Computed values

With r2SCAN meta-GGA, we obtain for Ca2IrAgC (space group No. 123) a bare Drude plasma energy of 4.72 eV, an unscreened plasma energy (minimum over polarisation directions) of 2.45 eV, a lowest plasmon energy ħω_pl of 7.67 eV, a quasi-static Q_LSPR (−ε1/ε2) at 633 nm of 0.13, a solar absorptance of an opaque sample of 45 % and a T_lum (film thickness 10 nm) of 45 %.
Calculations on HfNbIr6 (space group No. 123) with r2SCAN meta-GGA yield a bare Drude plasma energy of 5.58 eV, a lowest plasmon energy ħω_pl of 14.04 eV, a solar absorptance of an opaque sample of 41 %, a T_lum (film thickness 10 nm) of 13 %, a spectral extent of optical hyperbolicity of 0.00 eV and an average imaginary part of the interband relative permittivity (800–2500 nm) of 30.
With r2SCAN meta-GGA, we obtain for SrMg9Al3 (space group C2/m) a bare Drude plasma energy of 4.71 eV, an unscreened plasma energy (minimum over polarisation directions) of 4.06 eV, a lowest plasmon energy ħω_pl of 11.53 eV, a quasi-static Q_LSPR (−ε1/ε2) at 633 nm of 1.2, a solar absorptance of an opaque sample of 20 % and a T_lum (film thickness 10 nm) of 18 %.
With r2SCAN meta-GGA, we obtain for BaPt5 (space group P6/mmm) a bare Drude plasma energy of 4.46 eV, an unscreened plasma energy (minimum over polarisation directions) of 4.08 eV, a quasi-static Q_LSPR (−ε1/ε2) at 633 nm of 0.25, a solar absorptance of an opaque sample of 35 %, a T_lum (film thickness 10 nm) of 19 % and a spectral extent of optical hyperbolicity of 0.00 eV.
Calculations on ScIr3B (space group Pm-3m) with r2SCAN meta-GGA yield a bare Drude plasma energy of 4.05 eV, a lowest plasmon energy ħω_pl of 14.37 eV, a solar absorptance of an opaque sample of 51 %, a T_lum (film thickness 10 nm) of 24 % and an average imaginary part of the interband relative permittivity (800–2500 nm) of 16.
Calculations on Rh6IrAl (space group No. 123) with r2SCAN meta-GGA yield a bare Drude plasma energy of 5.22 eV, an unscreened plasma energy (minimum over polarisation directions) of 3.77 eV, a lowest plasmon energy ħω_pl of 22.84 eV, a quasi-static Q_LSPR (−ε1/ε2) at 633 nm of 0.79, a solar absorptance of an opaque sample of 24 % and a T_lum (film thickness 10 nm) of 11 %.
With r2SCAN meta-GGA, we obtain for Ca2Pt4ZnSn3 (space group No. 115) a bare Drude plasma energy of 4.59 eV, an unscreened plasma energy (minimum over polarisation directions) of 3.20 eV, a lowest plasmon energy ħω_pl of 12.64 eV, a quasi-static Q_LSPR (−ε1/ε2) at 633 nm of 0.97, a solar absorptance of an opaque sample of 35 % and a T_lum (film thickness 10 nm) of 42 %.
Calculations on V3Mo2Ru (space group No. 65) with r2SCAN meta-GGA yield a bare Drude plasma energy of 5.75 eV, an unscreened plasma energy (minimum over polarisation directions) of 5.70 eV, a lowest plasmon energy ħω_pl of 11.02 eV, a solar absorptance of an opaque sample of 35 %, a T_lum (film thickness 10 nm) of 13 % and a spectral extent of optical hyperbolicity of 0.00 eV.
Calculations on Sc3Mn3Al7Si5 (space group P63/mmc) with r2SCAN meta-GGA yield a bare Drude plasma energy of 1.38 eV, an unscreened plasma energy (minimum over polarisation directions) of 1.25 eV, a lowest plasmon energy ħω_pl of 18.18 eV, a solar absorptance of an opaque sample of 44 %, a T_lum (film thickness 10 nm) of 19 % and a spectral extent of optical hyperbolicity of 0.00 eV.
With r2SCAN meta-GGA, we obtain for CaScPt2 (space group No. 123) a bare Drude plasma energy of 6.28 eV, a lowest plasmon energy ħω_pl of 11.07 eV, a quasi-static Q_LSPR (−ε1/ε2) at 633 nm of 1.1, a solar absorptance of an opaque sample of 33 %, a T_lum (film thickness 10 nm) of 44 % and a spectral extent of optical hyperbolicity of 0.00 eV.
Calculations on Ni2CuZn8 (space group No. 12) with r2SCAN meta-GGA yield a bare Drude plasma energy of 6.85 eV, an unscreened plasma energy (minimum over polarisation directions) of 6.10 eV, a lowest plasmon energy ħω_pl of 13.26 eV, a quasi-static Q_LSPR (−ε1/ε2) at 633 nm of 0.32, a solar absorptance of an opaque sample of 30 % and a T_lum (film thickness 10 nm) of 20 %.
Calculations on TaRhPtCu (space group No. 119) with r2SCAN meta-GGA yield a bare Drude plasma energy of 5.33 eV, an unscreened plasma energy (minimum over polarisation directions) of 4.49 eV, a lowest plasmon energy ħω_pl of 14.56 eV, a solar absorptance of an opaque sample of 45 %, a T_lum (film thickness 10 nm) of 18 % and a spectral extent of optical hyperbolicity of 0.10 eV.
With r2SCAN meta-GGA, we obtain for SrSc2Pd9 (space group No. 166) a bare Drude plasma energy of 3.21 eV, an unscreened plasma energy (minimum over polarisation directions) of 2.40 eV, a lowest plasmon energy ħω_pl of 8.45 eV, a quasi-static Q_LSPR (−ε1/ε2) at 633 nm of 0.32, a solar absorptance of an opaque sample of 38 % and a T_lum (film thickness 10 nm) of 25 %.
Calculations on HoOs2Si2 (space group No. 139) with r2SCAN meta-GGA yield a bare Drude plasma energy of 4.83 eV, an unscreened plasma energy (minimum over polarisation directions) of 4.43 eV, a lowest plasmon energy ħω_pl of 21.17 eV, a quasi-static Q_LSPR (−ε1/ε2) at 633 nm of 0.01, a solar absorptance of an opaque sample of 47 % and a T_lum (film thickness 10 nm) of 46 %.
With r2SCAN meta-GGA, we obtain for LaAg6In6 (space group No. 71) a bare Drude plasma energy of 4.93 eV, an unscreened plasma energy (minimum over polarisation directions) of 4.58 eV, a lowest plasmon energy ħω_pl of 10.19 eV, a quasi-static Q_LSPR (−ε1/ε2) at 633 nm of 0.66, a solar absorptance of an opaque sample of 31 % and a T_lum (film thickness 10 nm) of 20 %.
Calculations on Mg3IrAg (space group No. 63) with r2SCAN meta-GGA yield a bare Drude plasma energy of 5.34 eV, an unscreened plasma energy (minimum over polarisation directions) of 4.49 eV, a lowest plasmon energy ħω_pl of 12.03 eV, a quasi-static Q_LSPR (−ε1/ε2) at 633 nm of 0.74, a solar absorptance of an opaque sample of 32 % and a T_lum (film thickness 10 nm) of 35 %.
With r2SCAN meta-GGA, we obtain for ordered Ba0.5Ca0.5AgAu (space group No. 164) a bare Drude plasma energy of 4.19 eV, an unscreened plasma energy (minimum over polarisation directions) of 2.91 eV, a lowest plasmon energy ħω_pl of 8.12 eV, a quasi-static Q_LSPR (−ε1/ε2) at 633 nm of 0.50, a solar absorptance of an opaque sample of 41 % and a T_lum (film thickness 10 nm) of 36 %.
With r2SCAN meta-GGA, we obtain for Y8P4Se3 (space group No. 12) a bare Drude plasma energy of 3.04 eV, an unscreened plasma energy (minimum over polarisation directions) of 2.78 eV, a lowest plasmon energy ħω_pl of 16.45 eV, a solar absorptance of an opaque sample of 58 %, a T_lum (film thickness 10 nm) of 65 % and a spectral extent of optical hyperbolicity of 0.00 eV.
Calculations on RhPd3Sn2 (space group No. 26) with r2SCAN meta-GGA yield a bare Drude plasma energy of 3.22 eV, an unscreened plasma energy (minimum over polarisation directions) of 2.55 eV, a quasi-static Q_LSPR (−ε1/ε2) at 633 nm of 0.31, a solar absorptance of an opaque sample of 40 %, a T_lum (film thickness 10 nm) of 29 % and a spectral extent of optical hyperbolicity of 0.00 eV.
Calculations on PdPt5Sb2 (space group No. 55) with r2SCAN meta-GGA yield a bare Drude plasma energy of 3.70 eV, an unscreened plasma energy (minimum over polarisation directions) of 3.48 eV, a lowest plasmon energy ħω_pl of 14.38 eV, a solar absorptance of an opaque sample of 41 %, a T_lum (film thickness 10 nm) of 14 % and a spectral extent of optical hyperbolicity of 0.00 eV.
Calculations on PdPtAu2 (space group No. 160) with r2SCAN meta-GGA yield a bare Drude plasma energy of 6.28 eV, an unscreened plasma energy (minimum over polarisation directions) of 5.52 eV, a lowest plasmon energy ħω_pl of 22.68 eV, a quasi-static Q_LSPR (−ε1/ε2) at 633 nm of 0.49, a solar absorptance of an opaque sample of 31 % and a T_lum (film thickness 10 nm) of 23 %.
Calculations on Ca3Pd2Au7 (space group No. 166) with r2SCAN meta-GGA yield a bare Drude plasma energy of 4.59 eV, an unscreened plasma energy (minimum over polarisation directions) of 4.15 eV, a quasi-static Q_LSPR (−ε1/ε2) at 633 nm of 0.52, a solar absorptance of an opaque sample of 33 %, a T_lum (film thickness 10 nm) of 34 % and a spectral extent of optical hyperbolicity of 0.00 eV.
Calculations on LaAgAu4Ga2 (space group No. 166) with r2SCAN meta-GGA yield a bare Drude plasma energy of 4.99 eV, an unscreened plasma energy (minimum over polarisation directions) of 2.75 eV, a lowest plasmon energy ħω_pl of 11.86 eV, a quasi-static Q_LSPR (−ε1/ε2) at 633 nm of 0.62, a solar absorptance of an opaque sample of 32 % and a T_lum (film thickness 10 nm) of 28 %.
Calculations on Hf3IrCu2Al3 (space group No. 189) with r2SCAN meta-GGA yield a bare Drude plasma energy of 3.21 eV, an unscreened plasma energy (minimum over polarisation directions) of 2.71 eV, a lowest plasmon energy ħω_pl of 16.58 eV, a solar absorptance of an opaque sample of 47 %, a T_lum (film thickness 10 nm) of 26 % and a spectral extent of optical hyperbolicity of 0.00 eV.